Calculated properties

At the PBEsol level, Ti$_3$MgSr$_4$O$_{10}$ (I4/mmm, #139) shows a density of states within about 0.4 eV of the Fermi level of 0.270 states/eV per atom, a spin polarisation near the Fermi level of 14.66 %, a largest spin moment on one atom of 0.447 μB and an energy relative to the Cm structure of 97.56 meV/atom. According to PBEsol, Zn$_{13}$Fe (C2/m, #12) (biaxial ε$_∥$ = +0.8%, (001) plane) has a density of states within about 0.4 eV of the Fermi level of 0.282 states/eV per atom and a mean in-plane stress, positive in tension of 1.477 GPa.